{"compound": "SnMgSi2O7", "space_group": "C2, monoclinic", "system": "on the lattice of MgTiSi2O7", "method": "r2SCAN meta-GGA", "median optical transition energy [eV]": 12.79}
{"compound": "NaCl-type ZnS", "method": "r2SCAN meta-GGA", "median optical transition energy [eV]": 5.273}
{"compound": "PdLa2BaO5", "space_group": "P4/mbm, tetragonal", "method": "rSCAN", "median optical transition energy [eV]": 7.422}
{"compound": "ilmenite-type ZnSnO3", "space_group": "R-3", "system": "+0.75% shear strain between [11-20] and [0001]", "method": "r2SCAN meta-GGA", "median optical transition energy [eV]": 9.107, "E_strain [meV per atom]": 0.070, "shear component of the stress tensor [GPa]": 0.240}